Calculated properties

Mo2SSe2Te, chlorine at the sulfur position in a sheet, 1 in every 6 substituted by GGA-PBEsol (remark: doubtful: the cell isn't fully relaxed) => electron work function 4.00 eV
Rh4RuHf5, thin (110)-oriented layer, ≈9 Å thick, Rh → Cu substitution at the outermost Rh sites by vdW-DF2 => density of electronic states g(E) within roughly 0.2 eV on either side of the Fermi level 0.990 states/eV per atom
CrAuTe2 (11-20) surface (space group R-3m), film thickness 7.9 Å by HSE06 hybrid DFT (remark: doubtful) => computed energy gap 0.27 eV
pseudowollastonite-type SrSiO3, potassium at the strontium position (site 2 of 2), 1 in every 6 substituted by GGA-PBEsol => substitution energy E_sub 5.32 eV
Mo3Ta4 (space group R3m) by GGA-PBEsol => bulk modulus B0 238 GPa
Zn2Sn3MgO6 (space group Cm), neutral missing tin atom (site 3 of 3), supercell of 24 atoms by r2SCAN+D3(BJ) => computed max. energy gap near EF 1.740 eV, computed HOMO-LUMO energy gap ΔEHL 0.480 eV
RhPt2Ni2Al5 (space group P4/mmm), (110) surface, 6.2 Å film by HSE06 hybrid DFT => density of electronic states g(E) within roughly 0.2 eV on either side of the Fermi level 0.300 states/eV per atom
CaBa (space group P4/nmm) by r2SCAN+SOC => density of electronic states g(E) within roughly 0.2 eV on either side of the Fermi level 1.048 states/eV per atom, average band velocity magnitude at EF 2.296 10⁵ m/s
SnCa2Sr4GeTe8 (space group C2/m) by r2SCAN meta-GGA (remark: doubtful) => hole effective mass (harmonic mean over directions) 1.484 m0
InPt6Mg5 (001) surface (space group Immm), film thickness 18.8 Å by DFT-LDA (remark: doubtful: it includes the strain energy of another functional's geometry) => surface formation energy 1.90 J m-2
Al3CoRu2 (100) surface (space group P4/nmm), film thickness 10.4 Å by DFT-LDA (remark: doubtful: it includes the strain energy of another functional's geometry) => surface formation energy 2.64 J m-2
MnK2H6 (space group Fm-3m) by PET-OMat-S (machine-learned potential) => shear modulus (VRH average) 7.48 GPa, isotropic Young's modulus in the Voigt–Reuss–Hill (VRH) scheme 19.26 GPa, elastic modulus C11 25.13 GPa, elastic modulus C12 10.09 GPa, elastic modulus C44 7.46 GPa, Poisson's ratio νH in the Hill approximation 0.287
Sr2ScO3Cl (space group P4/nmm), neutral Cu interstitial, 28-atom cell by PBEsol+U (remark: doubtful: the moment doesn't fit the electron count, so bands are partly filled on this k-mesh) => net magnetic moment of the simulation cell (spin only) 0.782 μ_B, largest atomic spin magnetic moment 0.323 μ_B
BiBr3 (space group R-3) by HSE06+D3(BJ) => bulk modulus B0 14 GPa
MoInF6 (space group R-3) by PBEsol+DMFT => maximum long-time d-shell magnetic moment in the paramagnetic phase 2.882 μ_B, max. instantaneous d moment 2.973 μ_B
As2Se3 (space group C2/m), tellurium at the arsenic position (6-fold site), 1 in every 12 substituted by HSE06 hybrid DFT => computed max. energy gap near EF 0.800 eV, computed HOMO-LUMO energy gap ΔEHL 0.000 eV [measured: undoped As2Se3 (amorphous): optical gap 1.8 eV (bulk glass)]
Cd5Pb3S2Se2Te4 (space group Fmmm) by HSE06 hybrid DFT => computed energy gap 0.00 eV
ScYCS (space group R3m) by GGA-PBEsol (remark: without LO-TO splitting) => highest phonon wavenumber at q = 0 (without LO–TO splitting) 494 1/cm
Pt8NbTa3 (space group Immm) by PET-OMat-S (machine-learned potential) => formation energy from the elements -0.73 eV/atom
CdPb2Se3 (10-10) surface (space group P-3m1), film thickness 14.6 Å by r2SCAN meta-GGA => ionization energy 5.00 eV
MgLiKO2 (110) surface (space group C2/m), film thickness 9.5 Å by DFT-LDA => EA 1.99 eV
TaPt2 (space group I4/mmm), (110) surface, 9.5 Å film by AM05 => density of electronic states g(E) within roughly 0.2 eV on either side of the Fermi level 0.554 states/eV per atom
Cd5SSe2Te2 (space group Cm), (010) surface, 8.8 Å film by r2SCAN+D4 => EA 3.99 eV
SnAuSb (001) surface (space group P2_13), film thickness 10.0 Å by GGA-PBEsol => electron work function 4.31 eV